First-principles data

We ran MACE-MPA-0 (machine-learned potential) on Nb₂Ga₅Pd (space group C222, no. 21) and found that its transverse speed of sound in a polycrystal is 2.654 km/s and its elastic Debye temperature is 352.1 K.